Calculations on HfSnS4 (space group P-4m2) with PBEsol yield a harmonic mean of the directional hole effective masses of 0.639 mₑ. Calculations on BaP2HfO6 (space group R-3m) (on the lattice of BaB2HfO6) with mBEEF (remark: doubtful: a control may not isolate what it is meant to, or may not be quite as described) yield a calculated smallest direct gap of 3.870 eV. Calculations on NbCo6Al5 (space group Cmmm) with HSE06 yield a calculated bandgap of 0.00 eV. With PBE0, we obtain for BaNiTe2O8 (space group R-3) a net spin moment of 0.17 μB/atom. Calculations on HfZrO4 (HZO) (space group Cmmm) with DD-RSH-CAM yield a calculated smallest direct gap of 6.415 eV. Calculations on Zr2In2C (space group R-3m) with PET-OMAD-S (machine-learned potential) yield a lowest zone-centre optic mode frequency (negative when imaginary) of 45.87 cm⁻¹. Calculations on Hf8Ru3Ni (space group P4/mmm) with PBEsol yield a second-order elastic constant C33 of 217.2 GPa, a second-order elastic constant C44 of 72.54 GPa, a polycrystalline Poisson's ratio ν (Hill average) of 0.300, a polycrystalline longitudinal sound velocity of 4.280 km s⁻¹, a polycrystalline shear wave velocity of 2.289 km s⁻¹ and a Debye temperature (elastic) of 291.4 K. With optB88-vdW, we obtain for C4Cl3CoO4Ge (space group R3) an average volume per atom of 18.7 Å3/atom.